Calculated properties

We ran DFT (LDA) on Ge$_{Al}$ in tetragonal Sc$_9$ZrAl$_2$ [P4/mmm] (1 in 4) (remark: doubtful: it includes the strain energy of another functional's geometry) and found that its substitution energy E$_{sub}$ is -0.72 eV.
When Cd$_{In}$ (next to 1 P and 3 Sb) in rhombohedral In$_2$Al$_3$P$_3$Sb$_2$ [R3m] (1 in 8) is calculated with DFT-HSE06 (remark: doubtful: it includes the strain energy of another functional's geometry), the substitution energy E$_{sub}$ is 0.10 eV.
We ran DFT (LDA) on Sb substituting for Sn (site 2 of 2) in SnGe5 [P1] (1 in 6) (remark: doubtful: it includes the strain energy of another functional's geometry) and found that its substitution energy E$_{sub}$ is 0.62 eV.
We ran DFT-r2SCAN on Ag$_{Pd}$ (next to 8 Pd and 4 Ta) in monoclinic TaPd$_7$ [C2/m] (1 in 28) (remark: doubtful) and found that its substitution energy E$_{sub}$ is 1.13 eV.
We ran DFT (LDA) on Cl$_{C}$ in cubic La$_6$In$_2$CO [Fm$\bar{3}$m] (1 in 4) (remark: doubtful: it includes the strain energy of another functional's geometry) and found that its substitution energy E$_{sub}$ is -2.97 eV.
When Rh substituting for Si in Hf2Si [I4/mcm] (1 in 8) is calculated with DFT-HSE06, the substitution energy E$_{sub}$ is 1.28 eV.
When Zn$_{Cu}$ (next to 6 Cu and 6 Ti) in rhombohedral TiCuAl$_2$ [R$\bar{3}$m] (1 in 8) is calculated with PET-OMat-S (machine-learned potential), the substitution energy E$_{sub}$ is -0.34 eV.
We ran DFT-r2SCAN on Pt substituting for Ni in RhNi2Zn3 [P4/mmm] (1 in 8) and found that its substitution energy E$_{sub}$ is -0.70 eV.
We ran r2SCAN+rVV10+SOC on In$_{Al}$ in orthorhombic Rh$_5$Al [Cmmm] (1 in 6) (remark: doubtful: it includes the strain energy of another functional's geometry) and found that its substitution energy E$_{sub}$ is 1.27 eV.
We ran DFT-HSE06 on S$_{As}$ (site 2 of 2) in monoclinic ordered AlAs$_{0.8}$Sb$_{0.2}$ [Cm] (1 in 12) (remark: doubtful: it includes the strain energy of another functional's geometry) and found that its substitution energy E$_{sub}$ is 0.73 eV.
We ran optB88-vdW on In$_{Au}$ in orthorhombic Ca$_4$AuGa$_3$ [Pmm2] (1 in 4) (remark: doubtful: it includes the strain energy of another functional's geometry) and found that its substitution energy E$_{sub}$ is 0.83 eV.
When Al$_{Zn}$ (site 2 of 3) in orthorhombic Ca$_2$Pt$_3$PdZn$_4$ [C222] (1 in 12) is calculated with DFT-r2SCAN, the substitution energy E$_{sub}$ is -0.81 eV.